First-principles data

When H2 adsorbed on amorphous WO3 with 4.1 OH per nm² (a model of tungsten's native oxide), carrying the product of O-H* + Ru(cymene)(chd) → O-Ru(chd)(cymene·H)* (1.46 nm² supercell) is calculated with transition-state theory on rev-vdW-DF2//r2SCAN+rVV10 (remark: not checked against measurements; one patch of a glass that a learned potential made), the log10 of the rate constant of molecular desorption in s⁻¹ (150 °C) is 12.2, the log10 of the rate constant of molecular desorption in s⁻¹ (250 °C) is 12.2, the log10 of the rate constant of molecular desorption in s⁻¹ (350 °C) is 12.2 and the log10 of the rate constant of molecular desorption in s⁻¹ (450 °C) is 12.1.

When HfCl4 adsorbed on a full inhibitor layer of octylphosphonic acid (bound by OctPO3H2 + NH2* → PC8H18O3* + NH3; 4.3 per nm²), less one molecule per cell, on a-Si3N4 with an areal density of 4.3 per nm² for NH2 and 4.3 per nm² for NH (1.16 nm² supercell) is calculated with transition-state theory on optB88-vdW//r2SCAN+rVV10 (remark: not checked against measurements; one patch of a glass that a learned potential made; the reference layer relaxed to a lower form; the slab has a lower form; with estimated vibrations), the log10 of the rate constant of molecular desorption in s⁻¹ (150 °C) is 11.9 and the log10 of the rate constant of molecular desorption in s⁻¹ (250 °C) is 12.8.

When HfCl4 adsorbed on a full inhibitor layer of HCOOH (bound by HCOOH → CHO2* + ½ H2; 7.6 per nm²), less one molecule per cell, on clean (0001) surface of ruthenium (1.57 nm² supercell) is calculated with transition-state theory on optB88-vdW//r2SCAN+rVV10 (remark: not checked against measurements; the inhibitors move aside, over an unknown barrier; with estimated vibrations), the log10 of the rate constant of molecular desorption in s⁻¹ (250 °C) is 0.9.

When Mo(CO)6 adsorbed on α-cristobalite SiO2(101) with 4.9 OCH3 per nm² (1.63 nm² cell) is calculated with transition-state theory on HSE06-D3(BJ)//r2SCAN+rVV10 (remark: not checked against measurements; a lower, reacted state exists), the log10 of the rate constant of molecular desorption in s⁻¹ (150 °C) is 11.9 and the log10 of the rate constant of molecular desorption in s⁻¹ (250 °C) is 12.9.

We ran transition-state theory on optB88-vdW//r2SCAN+rVV10 on HfCl4 adsorbed on a full inhibitor layer of pivalic acid (bound by tBuCOOH + OH* → C5H9O2* + H2O; 3.3 per nm²) on non-crystalline HfO2 with 6.7 surface OH groups per square nanometer (1.19 nm² supercell) (remark: not checked against measurements; it binds more strongly between the inhibitors; one patch of a glass that a learned potential made; rates may be too high at low temperature; with estimated vibrations) and found that its log10 of the rate constant of molecular desorption in s⁻¹ (150 °C) is 10.7, its log10 of the rate constant of molecular desorption in s⁻¹ (250 °C) is 11.9 and its log10 of the rate constant of molecular desorption in s⁻¹ (350 °C) is 12.6.

We ran transition-state theory on optB88-vdW//r2SCAN+rVV10 on bis(ethylcyclopentadienyl)ruthenium adsorbed on a full inhibitor layer of butylsilane (bound by SiH3(nBu) → SiC4H11* + ½ H2; 5.6 per nm²), less one molecule per cell, on bare (100) face of TiN (1.78 nm² supercell) (remark: not checked against measurements; with estimated vibrations) and found that its log10 of the rate constant of molecular desorption in s⁻¹ (150 °C) is 9.6, its log10 of the rate constant of molecular desorption in s⁻¹ (250 °C) is 11.3 and its log10 of the rate constant of molecular desorption in s⁻¹ (350 °C) is 12.4.

When tricarbonyl(2,3-dimethylbutadiene)ruthenium adsorbed on Si(100)-(2×1), with one NH2 and one H on each dimer, and every NH2 on the same side of the row (1.18 nm² cell) is calculated with transition-state theory on rev-vdW-DF2//r2SCAN+rVV10 (remark: not checked against measurements), the log10 of the rate constant of molecular desorption in s⁻¹ (150 °C) is 12.5.

We ran transition-state theory on optB88-vdW//r2SCAN+rVV10 on tricarbonyl(trimethylenemethane)ruthenium adsorbed on a full inhibitor layer of hexafluoroacetylacetone (enol) (bound by Hhfac → C5HO2F6* + ½ H2; 2.7 per nm²), less one molecule per cell, on clean (111) surface of copper (1.48 nm² supercell) (remark: not checked against measurements; the inhibitors move aside, over an unknown barrier; with estimated vibrations) and found that its log10 of the rate constant of molecular desorption in s⁻¹ (150 °C) is 9.5, its log10 of the rate constant of molecular desorption in s⁻¹ (250 °C) is 11.1 and its log10 of the rate constant of molecular desorption in s⁻¹ (350 °C) is 12.2.

We ran transition-state theory on optB88-vdW//r2SCAN+rVV10 on HfCl4 adsorbed on a full inhibitor layer of ethanol (bound by EtOH → C2H5O* + ½ H2; 7.8 per nm²), less one molecule per cell, on bare cubic TaN(100), distorted (1.54 nm² cell) (remark: not checked against measurements; its electronic state is in doubt; the adsorbed precursor has a lower state, perhaps behind a barrier; the ideal slab's distortion is peculiar to this cell; with estimated vibrations) and found that its log10 of the rate constant of molecular desorption in s⁻¹ (150 °C) is 11.9 and its log10 of the rate constant of molecular desorption in s⁻¹ (250 °C) is 12.8.

We ran transition-state theory on ωB97M-V//r2SCAN+rVV10 on tetrakis(dimethylamido)zirconium adsorbed on a full inhibitor layer of butanethiol (bound by BuSH + OH* → C4H9S* + H2O; 3.0 per nm²) on monoclinic ZrO2(-111), hydroxylated (4.5 bridging OH per nm²) (1.33 nm² supercell) (remark: not checked against measurements; with estimated vibrations) and found that its log10 of the rate constant of molecular desorption in s⁻¹ (150 °C) is 11.5.

We ran transition-state theory on HSE06-D3(BJ)//r2SCAN+rVV10 on tricarbonyl(2,3-dimethylbutadiene)ruthenium adsorbed on OH-functionalized 4H-SiC(0001) with one group on each top-layer Si atom (0.98 nm² supercell) (remark: not checked against measurements; on the hexagonally stacked one of this polytype's two terraces) and found that its log10 of the rate constant of molecular desorption in s⁻¹ (150 °C) is 11.9.

When H2O adsorbed on a full inhibitor layer of butylamine (bound by BuNH2 → C4H10N* + ½ H2; 6.1 per nm²) on clean (110) surface of tungsten (1.48 nm² supercell) is calculated with transition-state theory on rev-vdW-DF2//r2SCAN+rVV10 (remark: r2SCAN+rVV10 missed its lab check on layers' densities and losses), the log10 of the rate constant of molecular desorption in s⁻¹ (150 °C) is 12.8, the log10 of the rate constant of molecular desorption in s⁻¹ (250 °C) is 12.8, the log10 of the rate constant of molecular desorption in s⁻¹ (350 °C) is 12.7 and the log10 of the rate constant of molecular desorption in s⁻¹ (450 °C) is 12.7.

We ran transition-state theory on rev-vdW-DF2//r2SCAN+rVV10 on MoO2Cl2 adsorbed on a full inhibitor layer of butanethiol (bound by BuSH → C4H9S* + ½ H2; 5.0 per nm²), less one molecule per cell, on Mo(110) with a (2×1) overlayer of 0.5 ML O in threefold hollow sites (1.82 nm² supercell) (remark: not checked against measurements; the reference layer relaxed to a lower form; with estimated vibrations) and found that its log10 of the rate constant of molecular desorption in s⁻¹ (250 °C) is 12.4.

We ran transition-state theory on ωB97M-V//r2SCAN+rVV10 on H2 adsorbed on a full inhibitor layer of (dimethylamino)dimethyl(octyl)silane (bound by SiMe2(nOct)(NMe2) + H* → SiC10H23* + C2H7N; 2.7 per nm²) on non-crystalline Al2O3 with 7.2 surface OH groups per square nanometer (1.11 nm² supercell) (remark: r2SCAN+rVV10 missed its lab check on layers' densities and losses; includes a surface proton's move; one patch of a glass that a learned potential made; the slab has a lower form) and found that its log10 of the rate constant of molecular desorption in s⁻¹ (150 °C) is 12.8 and its log10 of the rate constant of molecular desorption in s⁻¹ (250 °C) is 13.0.

We ran transition-state theory on HSE06-D3(BJ)//r2SCAN+rVV10 on H2 adsorbed on amorphous MoO3 with 4.1 OH per nm² (a model of molybdenum's native oxide), carrying the product of Mo(MeCp)(CO)2(NO) → Mo(MeCp)(CO)(NO)* + CO (1.46 nm² supercell) (remark: not checked against measurements; its electronic state is in doubt; one patch of a glass that a learned potential made; the precursor's own reaction is doubtful) and found that its log10 of the rate constant of molecular desorption in s⁻¹ (150 °C) is 12.9, its log10 of the rate constant of molecular desorption in s⁻¹ (250 °C) is 12.9, its log10 of the rate constant of molecular desorption in s⁻¹ (350 °C) is 13.0 and its log10 of the rate constant of molecular desorption in s⁻¹ (450 °C) is 13.0.

When bis(ethylcyclopentadienyl)ruthenium adsorbed on a full inhibitor layer of butanethiol (bound by BuSH → C4H9S* + ½ H2; 7.0 per nm²) on bare Rh(111) (0.99 nm² cell) is calculated with transition-state theory on r2SCAN+rVV10 (remark: not checked against measurements; r2SCAN+rVV10's magnetism here may be an artefact; with estimated vibrations), the log10 of the rate constant of molecular desorption in s⁻¹ (150 °C) is 12.3.